First-principles data

RuAl(110) on top of fluorite-structured BaF2(111) by r2SCAN+rVV10 -> film–substrate separation 1.97 Å
F-43m GaP(110) on I4/mmm Ca4P2O(001) by r2SCAN+rVV10 -> work of separation 0.71 J m-2, d_min (film–substrate) 2.22 Å, interface dipole 1.91 eV